{"formula": "SnAuPd", "sg": "I4mm, tetragonal", "xc": "DFT-r2SCAN", "formation energy [eV/atom]": -0.3}
{"formula": "Sc3Ni6Zn2In", "sg": "Immm", "xc": "DFT-r2SCAN", "mean distance from Zn to its 8 nearest neighbours [Å]": 2.595}
{"formula": "Sc2BiS", "sg": "C2/m", "xc": "DFT-PBEsol", "volume [Å³/atom]": 21}
{"formula": "germanium(IV) sulfide (GeS2)", "sg": "I-42d, tetragonal", "xc": "mBJ", "calculated band gap [eV]": 3.7, "experiment": "GeS2 (phase not stated): band gap 3.4 eV"}
{"formula": "SbTe5", "sg": "P2/m, monoclinic", "case": "+3% biaxial strain in the (001) plane, other dimensions held", "xc": "OFR2", "density of states within about 0.2 eV of the Fermi level [states/eV per atom]": 0.477, "energy relative to the unstrained cell [meV/atom]": 14.13, "mean in-plane stress, positive in tension [GPa]": 2.205}
{"formula": "YAg2", "sg": "I4/mmm", "xc": "DFT-r2SCAN", "lowest optical phonon at the zone centre (negative if imaginary) [cm⁻¹]": 102.3, "resistivity from phonons at 300 K (in the basal plane) [μΩ cm]": 10.99, "resistivity from phonons at 300 K (along c) [μΩ cm]": 11.37, "electron-phonon coupling constant λ": 0.190, "electrons' mean free path at 300 K [nm]": 16.07}
{"formula": "SnTiTe4", "sg": "P3m1, trigonal", "xc": "r2SCAN+rVV10", "lowest optical phonon at the zone centre (negative if imaginary) [cm⁻¹]": 17.05}
{"formula": "NiZr3N", "sg": "Cmcm, orthorhombic", "xc": "DFT (LDA)", "density of states within about 0.4 eV of the Fermi level [states/eV per atom]": 0.625}
{"formula": "Sn2LaLiO6", "sg": "R3, rhombohedral", "xc": "DFT-r2SCAN", "electron effective mass [m_e]": 0.43}
{"formula": "GaAuTi", "sg": "F-43m, cubic", "xc": "DFT (LDA)", "calculated smallest direct gap [eV]": 0.883}
{"formula": "Cs2AuBr", "sg": "R-3m", "xc": "vdW-DF2", "elastic constant C33 [GPa]": 14.47, "elastic constant C44 [GPa]": 9.33, "Poisson's ratio (Hill average)": 0.300, "longitudinal speed of sound in a polycrystal [km/s]": 2.018, "transverse speed of sound in a polycrystal [km/s]": 1.078, "elastic Debye temperature [K]": 96.36}
{"formula": "Sn2TlKBr6", "sg": "R3, rhombohedral", "xc": "DFT-r2SCAN", "remark": "doubtful: it relaxed to a cell whose proportions differ from the given one's by over 8%", "volume [Å³/atom]": 39}
{"formula": "ScAgCuSi", "sg": "F-43m", "xc": "DFT-HSE06", "volume [Å³/atom]": 16}
{"formula": "VLiF6", "sg": "C2/m, monoclinic", "case": "-1.2% uniaxial strain along [001]", "xc": "r2SCAN+D3(BJ)", "remark": "without LO-TO splitting", "highest zone-center phonon [cm-1]": 692}
{"formula": "Fe4RuIrAl6", "sg": "I4/mmm", "xc": "DFT-HSE06", "remark": "doubtful: the cell and its end members may not have kept one structure", "energy of mixing from Fe2IrAl3 and Fe2RuAl3 in the P4/mmm structure [meV/atom]": -8.159}
{"formula": "GeSi7C2", "sg": "R3m, rhombohedral", "xc": "AM05", "calculated band gap [eV]": 0.0}